With PBEsol ΔSCF on HSE06 geometries, we obtain for a Si atom (bonded to 1 O at 1.88 Å and 3 Si at 2.34 to 2.37 Å; 2.5 Å from the defect's centre; 0.8 Å into the Si from the interface) at interstitial H (charge +1; 1.3 Å into the amorphous SiO2 from the interface) in a stack of SiO₂/Si(110) (remark: atoms' shifts narrowly missed their lab check; one small model of the interface; the frozen core made Si's shifts 12% too large in test molecules) a Si 2p XPS chemical shift from the mean binding energy inside the defect-free silicon of 1.34 eV, a ΔE_init(Si 2p) relative to the mean binding energy inside the defect-free Si of 1.29 eV and a final-state component of the Si 2p CLS (vs. defect-free Si interior average) of 0.05 eV.
Calculations on adsorbed C₂H₆ on clean CoSi₂(111) with a Si–Co–Si triple layer as the outermost layer (associative (non-dissociative) adsorption at 0.91 nm⁻²) with r2SCAN+rVV10 yield a closest-contact distance between adsorbate H and surface Si atoms not bonded to each other of 3.16 Å, a largest change in carbon-hydrogen bond length on adsorption of 0.003 Å and a largest Δr(C–C) upon adsorption of 0.000 Å.